[HSE06] Sr2PdAg, thin (110)-oriented layer, approximately 13 Å thick, with Cu on the outermost Ag sites: work function = 2.44 eV
[r²SCAN] VCrFeSi [F-43m], (110) surface, 8.0 Å film (remark: doubtful): work function = 4.63 eV
[HSE12s] (11-20)-oriented Ti2VMoC4 surface [R3m, No. 160], film thickness 6.0 Å: work function = 4.04 eV
[BEEF-vdW] (11-20)-oriented TiNiAl2 surface [P3m1, No. 156], film thickness 7.0 Å: work function = 3.87 eV
[PBEsol] (110)-oriented rock-salt tin arsenide surface, film thickness 12.1 Å: work function = 4.53 eV
[PBEsol] (110)-oriented Pd2AuCu3 surface [P4/mmm, No. 123], film thickness 4.3 Å: work function = 5.21 eV
[r2SCAN+D3(BJ)] (001)-oriented Nb8V2Mo surface [C2/m, No. 12], film thickness 10.6 Å: work function = 3.84 eV
[r²SCAN] NbFe4B2, (100) film, about 8 Å thick (on the ordered crystal's own axes), with Ru for the outermost Fe (remark: doubtful: the cells may be in different spin or electronic states, so their differences needn't come from the stated change): work function = 4.81 eV